DFT results

Crystal; System; Functional; Remark; Result
α-quartz SiO2(10-10) with 7.6 vicinal silanols per nm²; etch step (*O)3Si(OH) + HF(g) + HF(g) → (*O)3SiF + HF(g) + H2O(g) (HF replacing OH, with a second HF as the proton's relay), in-plane cell area of 1.31 nm²; HSE06-D3(BJ)//r2SCAN+rVV10; -; "calculated band gap of the thin slab before the reaction step, including surface states 7.54 eV; E_HOMO − E_vac of the slab before reaction -9.41 eV; E_LUMO − E_vac of the slab before reaction -1.87 eV; calculated thin-slab band gap including surface states after the reaction step and removal of any gaseous product 7.42 eV; top of the slab's occupied states relative to vacuum at the end of the step, with any evolved gas removed -9.28 eV; vacuum-aligned lowest unoccupied level of the product slab, free of gaseous products -1.86 eV"
Si(100)-(2×1), with one H on each dimer atom; etch step (*Si)2(*SiH)Si(OCH3) + H2O(g) → (*Si)2Si(OCH3)(OH) + *SiH2 (H2O breaking the Si-Si dimer bond), 1.18 nm² cell; HSE06-D3(BJ)//r2SCAN+rVV10; its k-points omit Γ, so the gap may be too wide; "calculated band gap of the thin slab before the reaction step, including surface states 2.08 eV; E_HOMO − E_vac of the slab before reaction -5.47 eV; E_LUMO − E_vac of the slab before reaction -3.39 eV; calculated Eg of the thin slab at the TS, surface states included 2.10 eV; calculated thin-slab energy gap with the products still on the surface, taking surface states into account 2.15 eV"
a-Si3N4 slab carrying 4.3 F and 4.3 NH per nm² of surface; "etch step (*N)SiF3 + HCl(g) → *NH + SiClF3(g) (HCl breaking the last Si-N back bond; once the site has reacted with 2 HF), reaction site: Si, initial bonds to F: 1.57, 1.57 and 1.58 Å, to N: 1.68 Å, bond broken: 1.68 Å, cell area: 1.16 nm²"; HSE06-D3(BJ)//r2SCAN+rVV10; "one patch of a glass that a learned potential made; one site of one small amorphous model; the reference surface relaxed to a lower form; the surface is metastable, as it has a lower form"; "calculated band gap of the thin slab before the reaction step, including surface states 5.09 eV; E_HOMO − E_vac of the slab before reaction -7.08 eV; E_LUMO − E_vac of the slab before reaction -1.99 eV"